{"compound": "amorphous Si₃N₄ functionalized with NH₂ (4.3/nm²) and NH (4.3/nm²)", "system": "etch step (*N)2Si(OH)2 + H2O(g) + H2O(g) → (*N)Si(OH)3 + *NH + H2O(g) (H2O breaking the Si-N back bond, with a second H2O as the proton's relay; once the site has reacted with 1 H2O), fourfold-coordinated Si, initially 1.65/1.66 Å from its O neighbors and 1.74/1.74 Å from its N neighbors, 1.74 Å bond dissociates, 1.16 nm² simulation cell", "method": "r²SCAN+rVV10", "remark": "its edge-sharing tetrahedra may be unusually reactive; one patch of a glass that a learned potential made; one site of one small amorphous model; the surface is metastable, as it has a lower form", "zero-point correction ΔE_ZPE to the energy of reaction from isolated reactants to isolated products [eV]": 0.11}
{"compound": "HZO", "space_group": "Pc, monoclinic", "system": "pair made of a La atom occupying a Zr lattice site and a La atom occupying a Hf lattice site, polar orthorhombic phase, Hf and Zr in alternate (001) planes, charge -1, spin 1/2, about C1 symmetry, nucleus: O with 2 Hf at 2.07 to 2.11 Å and 1 Zr at 2.16 Å, 2.68 Å from the atom with the most spin", "method": "r²SCAN on HSE06 geometries", "remark": "this charge is never the stable one; the defect's images may have set the spin's place; in a test radical the isotropic part was over 25% off the all-electron value", "a_iso(¹⁷O) [MHz]": -8.97, "¹⁷O anisotropic HFCC A_aniso (A∥ = A_iso + 2A_aniso) [MHz]": -8.59}
{"compound": "yttrium", "space_group": "P6₃/mmc, hexagonal", "system": "cleavage along the (101̄1) plane, fracture between adjacent planes of atoms initially 2.32 Å apart", "method": "r2SCAN", "remark": "a lower, probably false magnetic state was set aside", "cohesive stress at a rigid separation of 1.05 Å [GPa]": 8.77, "cohesive stress at a rigid separation of 1.4 Å [GPa]": 8.16, "cohesive stress at a rigid separation of 1.9 Å [GPa]": 6.57, "cohesive stress at a rigid separation of 2.6 Å [GPa]": 4.25, "cohesive stress at a rigid separation of 3.6 Å [GPa]": 1.76}
{"compound": "reaction of the GaN model cluster Ga(OH)₂(H₂O)-NHGa(OH)₂(H₂O) with HF₂⁻ and NH₄⁺ in water that breaks the Ga–N bond", "system": "3 additional explicit water molecules, 1 M pre-associated etchant, alternative to the lowest pathway found, incoming group binds to the metal first", "method": "r²SCAN-D4/SMD//B3LYP-D4", "remark": "this method missed its lab check; the metal has fewer neighbors than in many solids, so may react far more easily than its film; the metal may hold too few waters; ωB97M-V's barriers on metals are below measured ones; forms with a further bridge, which can be much lower, were left out", "Δ‡G at 25 °C (greatest increase from the reactants or any preceding local minimum) [kJ/mol]": 75.3}
{"compound": "amorphous In-Zn mixed oxide with a molar In-to-Zn ratio of 2:1", "system": "In atom (bonded to 5 O and 1 H; to 6 O without the defect; 2.00 Å from the defect) at an O vacancy holding one H (charge -1; as H on metal; the missing O was bonded to 3 In; nearest metals In at 1.9 Å, In at 2.0 Å, In at 2.7 Å, Zn at 3.0 Å and Zn at 3.1 Å)", "method": "r2SCAN", "remark": "not checked against measurements; a learned potential made the glass; it may ionize in a larger cell; metals trap two of the electrons, and in HSE06 such forms are almost never as stable as charge +1; without the cell's charged background, about 0.2 eV higher per unit of positive charge; with the core hole its sign may differ", "initial-state ΔBE(In 1s) vs. the In mean in the defect-free film [eV]": 0.32, "In 1s binding energy shift in the initial-state approximation, relative to the same atom without the defect [eV]": 0.11}
{"compound": "intermediate in the aqueous oxidation of the Ge-Ge bond of GeH(OH)2-GeH3 (a cluster model of germanium) by H2O2 with NH3", "system": "3 further explicit waters, etchant at 1 mol/L, its parts already together, multistep oxidation; at this point: adduct", "method": "B3LYP-D4/C-PCM", "interatomic distance r(Ge-Ge) for the bond to the departing group [Å]": 2.450}
{"compound": "elementary step SiHOC(CF₃)(CHC(CF₃)(O))* → SiOC(CF₃)(CHC(CF₃)(O))* + H* over the Ir(100) slab", "method": "RPBE//rev-vdW-DF2", "remark": "the barrier may be far too high, as the top wasn't joined to the reactant; no saddle, as the path falls straight to the products", "proposed-path barrier height above the adsorbed initial state [eV]": 0.64}
{"compound": "hafnium orthosilicate", "space_group": "I4₁/amd, tetragonal", "system": "oxygen divacancy, charge -2, atom: O with 1 Si at 1.58 Å and 1 Hf at 2.01 Å, 4.2 Å from the defect", "method": "PBEsol ΔSCF on r²SCAN geometries", "remark": "such values missed their lab check", "O 1s XPS chemical shift relative to the defect-free host [eV]": -1.29}